Computed values

Calculations on KSbSeTe (P21/m) with vdW-DF-cx yield a density of 4.67 g/cm³ and an energy above competing phases of 36 meV/atom.

Calculations on Cr2MnNiO6 (R3) with r2SCAN+U yield a shear modulus of 120 GPa and a Young's modulus of 306 GPa.